compound & symmetry & system & method & remark & result \\
\hline
cyclo-CH$_2$CH$_2$CH$_2$CH$_2$CH/RuAl(110) (Al/Ru termination) & - & - & r2SCAN+rVV10//rev-vdW-DF2 & the same calculation in rev-vdW-DF2 missed its lab check; the slab's lower magnetic state isn't used & formation energy (against CH4(g) and H2(g)) 3.51 eV \\
CH$_2$OH adsorbed on a Ru(0001) slab already carrying 3.1 Me-amd per nm² & - & 1.59 nm² cell, Me-amd: N,N'-dimethylacetamidinate & rev-vdW-DF2 & this method missed its lab check on clean surfaces & formation energy (against CH4(g), H2O(g) and H2(g)) 1.25 eV \\
hydroxylated β-Ga2O3(010), with 5.8 terminal OH and 5.8 bridging OH per nm² & - & Al atom (in C2H6Al; bonded to 2 C, and to 3 O of the surface) of the adsorbed product of the step O-H* + AlMe3 → O-AlMe2* + CH4, coverage 0.73 per nm² & HSE06 ΔSCF on r2SCAN+rVV10 geometries & its lab check passed, but had no case like this; its calibration, in a metal, may not carry over; the product may have lower forms & core-level Al 2p3/2 binding energy (from the vacuum level of the adsorbate-free surface, calibrated to one measured line) 77.64 eV \\
m-HfO$_2$(001), aminated, with bridging NH$_2$ and bridging OH densities of 3.8 and 3.8 per nm² respectively & - & band of the symmetric N-H stretch of weakly hydrogen-bonded NH2 bonded to two Hf (one mode per cell) at the reacting site after the step N-H* + MoO2Cl2 → N-MoO2Cl* + HCl, in-plane cell area of 1.1 nm² & rev-vdW-DF2 & such values missed their lab check in r2SCAN+rVV10; the product may have lower forms & harmonic wavenumber 3347 cm-1 \\
amorphous InGaZnO$_4$ capped with amorphous SiO$_2$ (model no. 2) & - & O atom (bonded to 2 Ga at 1.84 to 1.86 Å and 1 Zn at 2.06 Å; 2.6 Å from the defect's centre; 3.3 Å into the amorphous InGaZnO4 from the interface) at an O vacancy with 2 N in place of 2 O beside it (charge +5; spin moment 1 μB; 4.0 Å into the amorphous InGaZnO4 from the interface) in a stack & PBEsol ΔSCF on HSE06 geometries & atoms' shifts narrowly missed their lab check; one small model of the interface; includes a wider rearrangement of the stack; an unsure alignment; atoms move off their sites; the defect has rebonded away from its first site & initial-state part of the O 1s shift (relative to the same atom without the defect) 1.62 eV; final-state (screening) part of the O 1s shift (relative to the same atom without the defect) -0.07 eV \\
reactant-side complex (gas-phase protolysis, Hf(CH$_3$O)$_3$(OH) + H$_2$O → Hf(CH$_3$O)$_2$(OH)$_2$ + CH$_3$OH) & - & spin multiplicity 1 & ωB97X-D3(BJ) & - & Hf-O distance (bond that the reaction breaks) 1.99 Å; Hf-O Mayer bond order (bond that the reaction breaks) 0.88; H-O distance (bond that the reaction breaks) 0.97 Å; H-O Mayer bond order (bond that the reaction breaks) 0.94; Hf-O distance (bond that the reaction forms) 2.41 Å; Hf-O Mayer bond order (bond that the reaction forms) 0.32 \\
C & Fd-3m & B on C's site next to O on C's site, in its lowest form at each charge & HSE06 & the spin is unsure & transition level above the valence band top at a hydrostatic volume change of -1.5% (0/-1) 3.649 eV; transition level above the valence band top at a hydrostatic volume change of +1.5% (0/-1) 3.496 eV; transition level above the valence band top at -2% biaxial strain in the (001) plane in the most favourable orientation (0/-1) 3.497 eV; transition level above the valence band top at +2% biaxial strain in the (001) plane in the most favourable orientation (0/-1) 3.083 eV; transition level above the valence band top at -1% strain under uniaxial stress along [110] in the most favourable orientation (0/-1) 3.496 eV; transition level above the valence band top at +1% strain under uniaxial stress along [110] in the most favourable orientation (0/-1) 3.491 eV \\
the aqueous conversion of [Sr(C10H12N2O8)(H2O)3]²⁻ (tricapped trigonal prismatic, singlet, ligand bound by 2 amine N and 4 carboxyl O) to [Sr(C10H12N2O8)(H2O)]²⁻ (pentagonal bipyramidal, singlet, ligand bound by 2 amine N and 4 carboxyl O) & - & balanced by liquid water; ligand, in any protonation state: ethylenediaminetetraacetate & r2SCAN-D4/SMD//B3LYP-D4 with no outer waters & not checked against measurements & standard Gibbs energy change at 25 °C -11.8 kJ/mol \\